Calculated properties

formula; system; functional; volume [Å³/atom]
antifluorite Be2Si; (001) plane strained biaxially by +0.5%; r2SCAN meta-GGA; 12.4